Simulation summary

crystal, symmetry, case, functional, remark, result
HfTe₂Cl₂, "C2/m, no. 12", -, r2SCAN+D3(BJ), -, electronic density of states near the Fermi level (within about 0.4 eV) 0.171 states/eV per atom
Na2LiCoH6, -, "(110) film, about 7 Å thick, with F for the outermost H", DFT (PBEsol), -, E_vac − E_VBM 5.3 eV
InGa2AlP3N, Cm, -, DFT (r2SCAN), -, volumetric mass density 4.279 g cm⁻³; avg. NN distance rNN 2.166 Å; lattice parameter along the a axis 7.549 Å; b-axis lattice constant 7.489 Å; lattice parameter c 5.328 Å; β angle of the conventional unit cell 90.55 °
Mg4Pt2Ag, R-3m, -, r2SCAN+SOC, -, electronic density of states near the Fermi level (within about 0.4 eV) 0.321 states/eV per atom
Y₂RuNi₃Si₄, "P4̄m2, no. 115", "silver substituting for nickel (4-fold site), site fraction 1/12", DFT (r2SCAN), -, lattice parameter along the a axis 3.965 Å; lattice parameter c 9.666 Å; mean distance between the dopant and its 4 nearest neighbours 2.512 Å; volume change per atom 1.138 %
SrLaIn, "P6₃/mmc, no. 194", "neutral antisite indium on the strontium sublattice, 36-site supercell", N12, -, theoretical HOMO-LUMO energy gap ΔEHL 0.000 eV
Sc₂Te₃, "C2/m, no. 12", -, DFT (LDA), doubtful: it includes the strain energy of another functional's geometry, E_f -1.3 eV atom⁻¹
TlPdF₃, "Pm3̄m, no. 221", "indium substituting for thallium, site fraction 1/8", rev-vdW-DF2, -, electronic density of states near the Fermi level (within about 0.4 eV) 0.275 states/eV per atom
In2Ga2P3As, Pm, "neutral P vacancy (site 6 of 6), 32-atom cell, from the pure elements", PET-OMat-S (machine-learned potential), -, ΔEf 2.1 eV
ZrAuZn₂, "Cmcm, no. 63", -, HSEsol, -, electronic density of states near the Fermi level (within about 0.4 eV) 0.369 states/eV per atom
Zr₅S₂, "C2/c, no. 15", -, r2SCAN+SOC, -, theoretical bandgap energy 0.0 eV
(112̄0)-oriented Ti₃TaGa₂C₂ surface, "P3m1, no. 156", 7.6 Å thin film, hybrid DFT (HSE06), -, electronic density of states near the Fermi level (within about 0.2 eV) 0.353 states/eV per atom
WMoIrAg, "Pmm2, no. 25", "neutral antisite molybdenum on the tungsten sublattice (next to 6 Ag, 2 Ir and 4 W), 32-site supercell", DFT (r2SCAN), -, electronic density of states near the Fermi level (within about 0.4 eV) 0.709 states/eV per atom
(112̄0)-oriented CrMo₃C₂N₂ surface, "P3m1, no. 156", 7.0 Å thin film, DFT (PBEsol), -, magnetic moment 0.1 μ_B/atom
LaYAl₂, "Fm3̄m, no. 225", "lead substituting for aluminum, site fraction 1/16", hybrid DFT (HSE06), -, electronic density of states near the Fermi level (within about 0.4 eV) 0.339 states/eV per atom
Al₁₀As₅P₃Sb₂, "Pm, no. 6", -, DFT (PBEsol), -, volumetric mass density 4.410 g cm⁻³; avg. NN distance rNN 2.564 Å; lattice parameter along the a axis 6.389 Å; b-axis lattice constant 3.668 Å; lattice parameter c 15.89 Å; β angle of the conventional unit cell 97.47 °